According to GGA-PBE, CdZn<sub>3</sub>SeTe<sub>3</sub> [#156] (at p = 4.5 GPa) has a volume of 27.5 Å³ per atom.